MACE-MPA-0 (machine-learned potential) predicts that ZnGaNi2 in P63/mmc has a lowest zone-center optical phonon frequency (negative if imaginary) of 67.28 cm-1.
DFT (PBEsol) predicts that GaNi3Ba2 in Pmm2 has a lowest zone-center optical phonon frequency (negative if imaginary) of 62.76 cm-1.
DFT (PBEsol) gives AgK3Rb2O2Te in Pmm2 a lowest zone-center optical phonon frequency (negative if imaginary) of 51.88 cm-1, a mean electronic dielectric constant ε∞ of 3.483 and a direction-averaged n(0) of 1.866.
DFT (PBEsol) gives GaAl3AsSb3 in R3m (-3% uniaxial strain along [1-100]) a lowest zone-center optical phonon frequency (negative if imaginary) of 37.51 cm-1.